| crystal | space group | case | theory | remark | result |
|---|---|---|---|---|---|
| YScTe | P4/nmm | (100) surface, 10.5 Å film | r²SCAN | - | average nearest-neighbour interatomic distance 3.063 angstrom; film thickness (nucleus to nucleus) 8.796 angstrom; shortest interatomic distance 3.017 angstrom |
| BaY3Ru | - | (001)-cut slab, about 13 Å thick (on the ordered crystal's own axes), with Ca for the outermost Ba | PBEsol | - | average nearest-neighbour interatomic distance 2.881 angstrom; thickness between the outermost atoms 10.72 angstrom; nearest-neighbor distance between a substituted site and the rest of the film 3.674 angstrom |
| (010) V11Cr surface | Cmmm, #65 | 18.8 Å film | r²SCAN | - | average nearest-neighbour interatomic distance 2.510 angstrom; film thickness (nucleus to nucleus) 16.67 angstrom; shortest interatomic distance 2.431 angstrom |
| (110) Sc5RhAu4 surface | P4/mmm, #123 | 9.4 Å film | r²SCAN | - | average nearest-neighbour interatomic distance 2.780 angstrom; film thickness (nucleus to nucleus) 7.444 angstrom; shortest interatomic distance 2.579 angstrom |
| Pt2Se3Te | P2/m, #10 | 2D form, 2 layers | r2SCAN+rVV10 | - | average nearest-neighbour interatomic distance 2.539 angstrom; thickness between the outermost atoms 19.16 angstrom; average layer-to-layer distance 10.77 angstrom |
| (110) Rh2Sn surface | Pnma, #62 | 10.0 Å film | r²SCAN | - | average nearest-neighbour interatomic distance 2.633 angstrom; film thickness (nucleus to nucleus) 9.042 angstrom; shortest interatomic distance 2.569 angstrom |
| (100) LaRuPdSi2 surface | I-4m2, #119 | 10.3 Å film | r²SCAN | - | average nearest-neighbour interatomic distance 2.504 angstrom; film thickness (nucleus to nucleus) 8.813 angstrom; shortest interatomic distance 2.314 angstrom |
| (010) silver selenide surface | Pnma, #62 | 7.2 Å film | r²SCAN | - | average nearest-neighbour interatomic distance 2.657 angstrom; film thickness (nucleus to nucleus) 5.097 angstrom; shortest interatomic distance 2.603 angstrom |
| (100) BaDy2NiO5 surface | Immm, #71 | 5.6 Å film | PBEsol | - | average nearest-neighbour interatomic distance 2.163 angstrom; film thickness (nucleus to nucleus) 4.318 angstrom; shortest interatomic distance 1.855 angstrom |
| Ta3IrRh2 | P4/mmm | (101) surface, 11.0 Å film | r²SCAN | - | average nearest-neighbour interatomic distance 2.680 angstrom; film thickness (nucleus to nucleus) 10.00 angstrom; shortest interatomic distance 2.602 angstrom |
| SrPt2GaGe | P4/nmm | (100) surface, 8.6 Å film | r²SCAN | - | average nearest-neighbour interatomic distance 2.635 angstrom; film thickness (nucleus to nucleus) 6.807 angstrom; shortest interatomic distance 2.455 angstrom |
| (10-10) LaCuGa surface | P-62m, #189 | 12.2 Å film | r²SCAN | - | average nearest-neighbour interatomic distance 2.765 angstrom; film thickness (nucleus to nucleus) 11.16 angstrom; shortest interatomic distance 2.616 angstrom |
| (110) Ti2Pt2GaSb surface | I-42d, #122 | 10.7 Å film | r²SCAN | - | average nearest-neighbour interatomic distance 2.547 angstrom; film thickness (nucleus to nucleus) 9.174 angstrom; shortest interatomic distance 2.491 angstrom |
| (10-10) LiSnS2 surface | R-3m, #166 | 5.4 Å film | r²SCAN | - | average nearest-neighbour interatomic distance 2.436 angstrom; film thickness (nucleus to nucleus) 4.476 angstrom; shortest interatomic distance 2.280 angstrom |
| (101) Sc2S surface | P4/nmm, #129 | 10.1 Å film | r²SCAN | - | average nearest-neighbour interatomic distance 2.511 angstrom; film thickness (nucleus to nucleus) 9.103 angstrom; shortest interatomic distance 2.488 angstrom |
| (001) SrPdIn surface | Pnma, #62 | 4.2 Å film | r²SCAN | - | average nearest-neighbour interatomic distance 2.805 angstrom; film thickness (nucleus to nucleus) 3.206 angstrom; shortest interatomic distance 2.695 angstrom |
| (010) BaIn4Sb2 surface | C2/m, #12 | 10.2 Å film | PBEsol | - | average nearest-neighbour interatomic distance 2.991 angstrom; film thickness (nucleus to nucleus) 8.420 angstrom; shortest interatomic distance 2.836 angstrom |
| MnPt2Cu6 | C2/m | (100) surface, 10.5 Å film | PBEsol | not the ground state | average nearest-neighbour interatomic distance 2.522 angstrom; film thickness (nucleus to nucleus) 9.721 angstrom; shortest interatomic distance 2.492 angstrom |
| NbRhPt3 | Cmcm | (001) surface, 7.7 Å film | r²SCAN | - | average nearest-neighbour interatomic distance 2.641 angstrom; film thickness (nucleus to nucleus) 5.742 angstrom; shortest interatomic distance 2.593 angstrom |
| (100) AcZnAsO surface | P4/nmm, #129 | 8.3 Å film | HSE06 | - | average nearest-neighbour interatomic distance 2.423 angstrom; film thickness (nucleus to nucleus) 6.351 angstrom; shortest interatomic distance 2.327 angstrom |
| (010) Sc3InGaN5 surface | Imm2, #44 | 6.8 Å film | HSE06 | - | average nearest-neighbour interatomic distance 2.182 angstrom; film thickness (nucleus to nucleus) 4.628 angstrom; shortest interatomic distance 2.122 angstrom |
| (010) Cu5Sb surface | C2/m, #12 | 3.7 Å film | r²SCAN | - | average nearest-neighbour interatomic distance 2.471 angstrom; film thickness (nucleus to nucleus) 2.383 angstrom; shortest interatomic distance 2.423 angstrom |
| (110) CaLaYAg surface | P4mm, #99 | 10.2 Å film | r²SCAN | - | average nearest-neighbour interatomic distance 3.081 angstrom; film thickness (nucleus to nucleus) 7.862 angstrom; shortest interatomic distance 2.948 angstrom |
| (100) Al2PAs surface | Pmn21, #31 | 5.9 Å film | HSE06 | - | average nearest-neighbour interatomic distance 2.354 angstrom; film thickness (nucleus to nucleus) 4.436 angstrom; shortest interatomic distance 2.298 angstrom |
| (100) Co3Ag2Al surface | C2/m, #12 | 12.2 Å film | PBEsol | - | average nearest-neighbour interatomic distance 2.478 angstrom; film thickness (nucleus to nucleus) 10.93 angstrom; shortest interatomic distance 2.353 angstrom |
| TiMoSi | P-62m | (10-10) surface, 17.8 Å film | r²SCAN | - | average nearest-neighbour interatomic distance 2.527 angstrom; film thickness (nucleus to nucleus) 16.22 angstrom; shortest interatomic distance 2.428 angstrom |
| (100) DyFe4Si2 surface | P42/mnm, #136 | 3.5 Å film | PBEsol | - | average nearest-neighbour interatomic distance 2.272 angstrom; film thickness (nucleus to nucleus) 3.017 angstrom; shortest interatomic distance 2.190 angstrom |
| Mg7In2 | P-31m | (10-11) surface, 8.1 Å film | r²SCAN | - | average nearest-neighbour interatomic distance 2.987 angstrom; film thickness (nucleus to nucleus) 6.187 angstrom; shortest interatomic distance 2.937 angstrom |
| (100) TiCu2 surface | Cmcm, #63 | 3.9 Å film | r²SCAN | - | average nearest-neighbour interatomic distance 2.568 angstrom; film thickness (nucleus to nucleus) 2.690 angstrom; shortest interatomic distance 2.568 angstrom |
| (001) Mg4PdBi surface | C2/c, #15 | 10.5 Å film | r²SCAN | - | average nearest-neighbour interatomic distance 2.685 angstrom; film thickness (nucleus to nucleus) 9.265 angstrom; shortest interatomic distance 2.569 angstrom |
| CoCu | P4/nmm | (100) surface, 7.1 Å film | PBEsol | - | average nearest-neighbour interatomic distance 2.381 angstrom; film thickness (nucleus to nucleus) 5.380 angstrom; shortest interatomic distance 2.311 angstrom |
| (110) Y3Ag8 surface | C2/m, #12 | 7.6 Å film | r²SCAN | - | average nearest-neighbour interatomic distance 2.831 angstrom; film thickness (nucleus to nucleus) 6.426 angstrom; shortest interatomic distance 2.698 angstrom |